crystal  system  functional  Co(3d) character of the hole left by vertical ionisation [%]  Cl(3p) character of the hole left by vertical ionisation [%]  root-mean-square radius of the orbital emptied on vertical ionisation [Å]
gaseous CoCl2(thf)  name: dichloro(tetrahydrofuran)cobalt  ωB97M-V//ωB97X-D3(BJ)  78  20  1.3